Computed values

## R-3m LaCuO2(11-20) on Cmcm KCuO2(010), fit 2
r2SCAN+rVV10 with HSE06 band edges results
barrier height for holes going from LaCuO₂ to KCuO₂: 1.54 eV
barrier height for electrons going from KCuO₂ to LaCuO₂: 2.41 eV

## C-type Gd₂O₃(110)/tetragonal Ga₂AsP(112) [zincblende (110)] junction
r2SCAN+rVV10 with HSE06 band edges results
remark: 4f levels left out
barrier height for holes going from Gd₂O₃ to Ga₂AsP: -3.15 eV
barrier height for electrons going from Ga₂AsP to Gd₂O₃: 0.486 eV

## tetragonal BaMoO₄(001)/cubic GaAs(110) junction, fit 2
r2SCAN+rVV10 with HSE06 band edges results
barrier height for holes going from BaMoO₄ to GaAs: -4.03 eV
barrier height for electrons going from GaAs to BaMoO₄: 0.186 eV

## F-43m CdTe(100) on Fm-3m NaF(100)
r2SCAN+rVV10 with HSE06 band edges results
barrier height for holes going from CdTe to NaF: 4.60 eV
barrier height for electrons going from NaF to CdTe: -2.95 eV

## rhombohedral InSe(0001)/cubic InP(111)A junction, fit 2
r2SCAN+rVV10 with HSE06 band edges results
barrier height for holes going from InSe to InP: 0.491 eV
barrier height for electrons going from InP to InSe: 0.233 eV

## cubic Ba₂MgWO₆(110)/cubic Si(100) junction, fit 4
r2SCAN+rVV10 with HSE06 band edges results
barrier height for holes going from Ba₂MgWO₆ to Si: -3.55 eV
barrier height for electrons going from Si to Ba₂MgWO₆: -0.378 eV

## hexagonal TlInS₂(10-14)/cubic Si(111) junction, fit 3
r2SCAN+rVV10 with HSE06 band edges results
barrier height for holes going from TlInS₂ to Si: -0.687 eV
barrier height for electrons going from Si to TlInS₂: -1.02 eV

## I41/a BaWO4(001) on Fd-3m Si(110), fit 2
r2SCAN+rVV10 with HSE06 band edges results
barrier height for holes going from BaWO₄ to Si: -4.70 eV
barrier height for electrons going from Si to BaWO₄: 0.404 eV